Calculated properties

PBEsol gives Ti4Pd3PtGe4 (P-43m) (remark: doubtful) an ε(0) of 26.

r2SCAN gives Rb4BeAs2 (R-3m) (remark: doubtful) an ε(0) of 8.